First-principles data

## K3Pu2O5F2 (I4/mmm, #139)
HSE06 results
calculated least direct gap: 2.84 eV

## KCoOsP2 (I-4m2, #119)
r2SCAN results
unscreened plasma energy of free electrons: 2.77 eV
least unscreened plasma energy over polarisations: 1.17 eV
lowest plasmon: 17.55 eV
sunlight absorbed by an opaque piece: 60 %
daylight through a 10 nm film: 27 %
width of hyperbolic range: 0.00 eV

## Hf3TaN (Pmn21)
r2SCAN results
colour CIELAB (L*): 78
colour CIELAB (a*): -3
colour CIELAB (b*): 0.00
colour CIELAB (C*): 3

## VSiP (C2/m)
r2SCAN results
mean Bader basin volume (V): 9.1 Å³
mean Bader basin volume (Si): 13.2 Å³
mean Bader basin volume (P): 14.5 Å³